First-principles data

bilayer of GaSe-type Ga2SSe (S-Ga-Ga-Se from the bottom) in AbbA BaaB stacking, stacking notation starts at the bottom, capitals mark anions
functional: rev-vdW-DF2 with spin-orbit coupling
remark: not checked against measurements
vacuum-aligned VBM (upper-side vacuum as zero, at 0.17 of the Γ-to-K path): -5.628 eV
contribution of layer 1 from the bottom to the valence band maximum: 67 %
contribution of layer 2 from the bottom to the valence band maximum: 33 %
Γ-valley conduction band edge E_c relative to the vacuum level on the upper side: -4.051 eV
layer-resolved CBM weight (layer 1, numbered bottom to top): 25 %
layer-resolved CBM weight (layer 2, numbered bottom to top): 75 %

PtSSe (S-Pt-Se upward) on HfS2, AbC AcB stacked heterobilayer, atomic planes listed from the bottom, A/B/C for anions, layers strained to share one in-plane unit cell
functional: optB86b-vdW
remark: not checked against measurements
valence band edge E_v relative to the vacuum above the top surface: -5.540 eV
conduction-band minimum (CBM) measured from the upper-surface vacuum level: -4.664 eV

monolayer of NbOI2-type TaOFCl (Cl and F on alternate bridges, with the metals paired across Cl), after relaxation of an initially polar structure
functional: r2SCAN
remark: not checked against measurements; it has no polar well
valence band edge E_v relative to the vacuum above the top surface: -5.531 eV
conduction-band minimum (CBM) measured from the upper-surface vacuum level: -4.524 eV

α-In2Se3-type Al2SeTe2 monolayer ordered Te-Al-Se-Al-Te upward, relaxation started from the polar configuration with the tetrahedral metal site below the octahedral one
functional: r2SCAN
remark: not checked against measurements
valence band edge E_v relative to the vacuum above the top surface: -5.928 eV
conduction-band minimum (CBM) measured from the upper-surface vacuum level: -4.434 eV

bilayer of GaSe-type Ga2SSe (Se-Ga-Ga-S from the bottom) on HfS2 in AbC BccB stacking, atomic planes listed from the bottom, A/B/C for anions, layers strained to share one in-plane unit cell
functional: r2SCAN+rVV10
remark: not checked against measurements
vacuum-aligned VBM (upper-side vacuum as zero, at 0.21 of the Γ-to-K path): -6.320 eV
contribution of layer 1 from the bottom to the valence band maximum: 9 %
contribution of layer 2 from the bottom to the valence band maximum: 91 %
CB edge position (M point) vs. top vacuum level: -5.284 eV
layer-resolved CBM weight (layer 1, numbered bottom to top): 99 %
layer-resolved CBM weight (layer 2, numbered bottom to top): 1 %

bilayer of GaSe-type Ga2SeTe (Se-Ga-Ga-Te from the bottom) on ZrSe2 in AbC BccB stacking, atomic planes listed from the bottom, A/B/C for anions, layers strained to share one in-plane unit cell
functional: rev-vdW-DF2
remark: not checked against measurements; rough, as the gap is nearly or fully closed
valence band edge E_v relative to the vacuum above the top surface: -4.957 eV
conduction-band minimum (CBM) measured from the upper-surface vacuum level: -4.907 eV

SnSSe (Se-Sn-S from the bottom) on HfSe2 bilayer in AbC BcA stacking, atomic planes listed from the bottom, A/B/C for anions, layers strained to share one in-plane unit cell
functional: optB86b-vdW
remark: not checked against measurements
valence band edge E_v relative to the vacuum above the top surface: -6.066 eV
conduction-band minimum (CBM) measured from the upper-surface vacuum level: -5.698 eV

1L Ga2S2Se (α-In2Se3 prototype, bottom→top S-Ga-S-Ga-Se), reversed form, fourfold metal above, in the cell of the polar form with fourfold metal below
functional: HSE06 on r2SCAN+rVV10 geometries
remark: not checked against measurements
VBM with respect to the top-side vacuum level (at 0.32 of the way from Γ to M): -5.813 eV
CB edge position (M point) vs. top vacuum level: -2.942 eV

a 4-layer stack of GaS in AbbA BccB CbbC BaaB stacking, sites lettered from the bottom, anions in capitals
functional: rev-vdW-DF2
remark: not checked against measurements
valence band edge E_v relative to the vacuum above the top surface: -5.932 eV
conduction-band minimum (CBM) measured from the upper-surface vacuum level: -4.190 eV

SnS-type SnSiSSe monolayer with an upper Si–Se sublayer and a lower Sn–S sublayer, after relaxation of an initially polar structure
functional: PBEsol
remark: not checked against measurements; another form is lower than the polar one
valence band edge E_v relative to the vacuum above the top surface: -4.601 eV
conduction-band minimum (CBM) measured from the upper-surface vacuum level: -4.019 eV

5-layer stack of H-MoTe2 in AbA CaC BcB CaC AbA stacking, stacking notation starts at the bottom, capitals mark anions
functional: HSE06 on r2SCAN+rVV10 geometries
remark: not checked against measurements
Γ-point valence band edge referenced to the upper vacuum level: -5.200 eV
contribution of layer 1 from the bottom to the valence band maximum: 9 %
contribution of layer 2 from the bottom to the valence band maximum: 27 %
contribution of layer 3 from the bottom to the valence band maximum: 28 %
contribution of layer 4 from the bottom to the valence band maximum: 27 %
contribution of layer 5 from the bottom to the valence band maximum: 9 %

bilayer of α-In2Se3-type Al2Se3 (fourfold side up) on α-In2Se3-type Al2Se3 (fourfold side down) in AbBcA CaBbC stacking, stacking notation starts at the bottom, capitals mark anions
functional: HSE06 on r2SCAN+rVV10 geometries
remark: not checked against measurements
VBM with respect to the top-side vacuum level (at 0.24 of the way from Γ to M): -5.129 eV
contribution of layer 1 from the bottom to the valence band maximum: 50 %
contribution of layer 2 from the bottom to the valence band maximum: 50 %
CB edge position (M point) vs. top vacuum level: -2.829 eV
layer-resolved CBM weight (layer 1, numbered bottom to top): 50 %
layer-resolved CBM weight (layer 2, numbered bottom to top): 50 %

bilayer of PtSSe (S-Pt-Se from the bottom) in AbC BaC stacking, stacking notation starts at the bottom, capitals mark anions
functional: r2SCAN+rVV10
remark: not checked against measurements
vacuum-aligned VBM (upper-side vacuum as zero, at 0.23 of the Γ-to-K path): -5.209 eV
contribution of layer 1 from the bottom to the valence band maximum: 53 %
contribution of layer 2 from the bottom to the valence band maximum: 47 %
CBM energy vs. the upper vacuum level (at 0.50 of Γ→M): -4.198 eV
layer-resolved CBM weight (layer 1, numbered bottom to top): 24 %
layer-resolved CBM weight (layer 2, numbered bottom to top): 76 %

bilayer of BiTeCl (Te-Bi-Cl from the bottom) on BiTeCl (Cl-Bi-Te from the bottom) in AcB CaB stacking, stacking notation starts at the bottom, capitals mark anions
functional: optB86b-vdW
remark: not checked against measurements
valence band edge E_v relative to the vacuum above the top surface: -6.555 eV
conduction-band minimum (CBM) measured from the upper-surface vacuum level: -5.224 eV

a bilayer of MoSiGeN4 (N-Ge-N-Mo-N-Si-N from the bottom) on MoSi2N4 in AbBcBbA BcCaCcB stacking, sites lettered from the bottom, anions in capitals, strained to a common lattice
functional: r2SCAN+rVV10
remark: not checked against measurements
Γ-point valence band edge referenced to the upper vacuum level: -4.668 eV
contribution of layer 1 from the bottom to the valence band maximum: 99 %
contribution of layer 2 from the bottom to the valence band maximum: 1 %
energy of the conduction band bottom at K with the top-side vacuum level set to zero: -3.679 eV
layer-resolved CBM weight (layer 1, numbered bottom to top): 0.00 %
layer-resolved CBM weight (layer 2, numbered bottom to top): 100 %

antiparallel (AP) GaSe-type GaTe bilayer, stacked AbbA CbbC from bottom to top, stacking notation starts at the bottom, capitals mark anions
functional: optB86b-vdW
remark: not checked against measurements
valence band edge E_v relative to the vacuum above the top surface: -5.038 eV
conduction-band minimum (CBM) measured from the upper-surface vacuum level: -4.120 eV